hybrid DFT (HSE06) gives cubic MgTiRhIn (F-43m, no. 216) a calculated bandgap energy of 0.8 eV.
DFT (r2SCAN) predicts that rhombohedral Ag6ThF12 (R-3, no. 148) has a calculated bandgap energy of 0.0 eV.
DFT (r2SCAN) gives MgZrRhAl (F-43m) a calculated bandgap energy of 0.7 eV.
DFT (r2SCAN) gives orthorhombic CaAg10In2 (Fmmm, no. 69) a calculated bandgap energy of 0.0 eV.
hybrid DFT (HSE06) gives Zn3MnSe4 (P-43m) a calculated bandgap energy of 2.4 eV.
DFT (r2SCAN) predicts that tetragonal LaZr2Pt2 (I4/mmm, no. 139) has a calculated bandgap energy of 0.0 eV.
hybrid DFT (HSE06) predicts that cubic ordered CsSr0.5Ca0.5Br3 (Fm-3m, no. 225) has a calculated bandgap energy of 5.6 eV.
DFT (r2SCAN) predicts that rhombohedral EuNb2V2O11 (R-3m, no. 166) has a calculated bandgap energy of 0.0 eV.
r2SCAN+rVV10 gives Ni2TiTe3 (P21/m) a calculated bandgap energy of 0.0 eV.
DFT (r2SCAN) gives Pd3In2As (Cmcm) a calculated bandgap energy of 0.0 eV.
hybrid DFT (HSE06) predicts that tetragonal Ra2PdO4 (I4/mmm, no. 139) has a calculated bandgap energy of 0.0 eV.
hybrid DFT (HSE06) predicts that monoclinic LaY2N3 (C2/m, no. 12) has a calculated bandgap energy of 1.1 eV.
DFT (r2SCAN) gives orthorhombic MgZn2Ga7 (Cmmm, no. 65) a calculated bandgap energy of 0.0 eV.
GW (G₀W₀@r2SCAN) predicts that trigonal SrVTeO6 (P312, no. 149) has a calculated bandgap energy of 2.2 eV.
r2SCAN+rVV10 gives orthorhombic Ra3SrPo4 (Cmmm, no. 65) a calculated bandgap energy of 1.9 eV.
r2SCAN+rVV10 predicts that CrZrTe4 (P2/m) has a calculated bandgap energy of 0.0 eV.
r2SCAN+rVV10 gives FrZnBi (P-6m2) a calculated bandgap energy of 0.0 eV.
DFT (r2SCAN) gives tetragonal HfRuAl5 (P4/mmm, no. 123) a calculated bandgap energy of 0.0 eV.
r2SCAN+rVV10 gives triclinic (C6H8N2)(C6I2F4) (P-1, no. 2) a calculated bandgap energy of 3.0 eV.
hybrid DFT (HSE06) gives Ba5ScTi4O15 (Cm) a calculated bandgap energy of 0.0 eV.
hybrid DFT (HSE06) predicts that monoclinic FeCr2S4 (C2/m, no. 12) has a calculated bandgap energy of 1.6 eV.
r2SCAN+rVV10 gives RbAgHgCl4 (P21/m) a calculated bandgap energy of 1.8 eV.
hybrid DFT (HSE06) predicts that tetragonal Sr2La2Mn4O11 (I4/mmm, no. 139) has a calculated bandgap energy of 1.0 eV.
hybrid DFT (HSE06) predicts that orthorhombic Ba7Al4Sb9 (Pmmn, no. 59) has a calculated bandgap energy of 0.0 eV.